Calculated properties

formula, space group, case, method, remark, result
antimony(III) telluride, -, two-dimensional crystal, SevenNet-l3i5 (machine-learned potential), -, lowest Γ-point phonon frequency excluding acoustic modes (imaginary reported as negative) 37.41 cm⁻¹
ordered Sc0.25Ga0.25Al0.5N, Cm, "+2.4% (010) biaxial strain, out-of-plane dimension fixed", DFT-PBE, -, lowest Γ-point phonon frequency excluding acoustic modes (imaginary reported as negative) 170.9 cm⁻¹; mean electronic dielectric constant ε_∞ 5.697; n_∞ (orientational average) 2.387
hcp copper, -, "+3% (11-20) biaxial strain, out-of-plane dimension fixed", DFT-PBEsol, -, lowest Γ-point phonon frequency excluding acoustic modes (imaginary reported as negative) 91.38 cm⁻¹
Ta2NbN3, P-6, -, PET-OMAD-S (machine-learned potential), -, lowest Γ-point phonon frequency excluding acoustic modes (imaginary reported as negative) 153.3 cm⁻¹
HfMoTi2O8, Cmmm, -, CHGNet 0.3.0 (machine-learned potential), -, lowest Γ-point phonon frequency excluding acoustic modes (imaginary reported as negative) -145.7 cm⁻¹
Hf3W2N5, R-3m, -, MACE-MPA-0 (machine-learned potential), -, lowest Γ-point phonon frequency excluding acoustic modes (imaginary reported as negative) 47.77 cm⁻¹
AlB2N2P, P3m1, -, DFT-PBEsol, -, lowest Γ-point phonon frequency excluding acoustic modes (imaginary reported as negative) 197.1 cm⁻¹
SnMoS4, P-6m2, -, rev-vdW-DF2, -, lowest Γ-point phonon frequency excluding acoustic modes (imaginary reported as negative) 31.20 cm⁻¹
hafnium diselenide, P21/c, "+2% (100) biaxial strain, out-of-plane dimension fixed", DFT-r2SCAN, -, lowest Γ-point phonon frequency excluding acoustic modes (imaginary reported as negative) 47.18 cm⁻¹
ordered InTe0.5Se0.5, R3m, -, DFT (LDA), -, lowest Γ-point phonon frequency excluding acoustic modes (imaginary reported as negative) 36.31 cm⁻¹
ordered In0.5Al0.5N, P3m1, "uniaxial [1-100] strain of +2.25%, laterally clamped", DFT-PBEsol, -, lowest Γ-point phonon frequency excluding acoustic modes (imaginary reported as negative) 144.3 cm⁻¹
nickel(II) chloride, -, two-dimensional crystal, DFT-PBEsol, -, lowest Γ-point phonon frequency excluding acoustic modes (imaginary reported as negative) 173.8 cm⁻¹
VW4, Fmmm, -, PET-OMAD-S (machine-learned potential), -, lowest Γ-point phonon frequency excluding acoustic modes (imaginary reported as negative) 72.63 cm⁻¹
L12 Pt3In, Pm-3m, -, SevenNet-0 (machine-learned potential), -, lowest Γ-point phonon frequency excluding acoustic modes (imaginary reported as negative) 64.86 cm⁻¹
magnesium tin nitride, P3m1, -, DFT-r2SCAN, -, lowest Γ-point phonon frequency excluding acoustic modes (imaginary reported as negative) 134.8 cm⁻¹
RuNi, P4/mmm, constrained to the RuIr lattice, DFT-r2SCAN, doubtful, lowest Γ-point phonon frequency excluding acoustic modes (imaginary reported as negative) 129.1 cm⁻¹
CaAgAs, P63/mmc, -, DFT-r2SCAN, -, lowest Γ-point phonon frequency excluding acoustic modes (imaginary reported as negative) -27.06 cm⁻¹
gallium(II) telluride, -, two-dimensional crystal, DFT-r2SCAN, -, lowest Γ-point phonon frequency excluding acoustic modes (imaginary reported as negative) 44.74 cm⁻¹
CoAuSn8, C222, -, MACE-MPA-0 (machine-learned potential), -, lowest Γ-point phonon frequency excluding acoustic modes (imaginary reported as negative) 39.75 cm⁻¹
Mg2ZnO3, P-3m1, (0001) plane strained biaxially by +1%, DFT (LDA), -, lowest Γ-point phonon frequency excluding acoustic modes (imaginary reported as negative) 145.4 cm⁻¹
Sc5AlN6, P-6m2, -, PET-OMAD-S (machine-learned potential), -, lowest Γ-point phonon frequency excluding acoustic modes (imaginary reported as negative) 138.4 cm⁻¹
Hg2PCl, P3m1, -, DFT-PBEsol, -, lowest Γ-point phonon frequency excluding acoustic modes (imaginary reported as negative) 15.27 cm⁻¹
ordered Sn0.6Ge0.4, P4/mbm, -, DFT-PBE, -, lowest Γ-point phonon frequency excluding acoustic modes (imaginary reported as negative) 28.19 cm⁻¹
CdI2-type hafnium disulphide, -, (0001) plane strained biaxially by -2%, PBE+D3(BJ), -, lowest Γ-point phonon frequency excluding acoustic modes (imaginary reported as negative) 158.7 cm⁻¹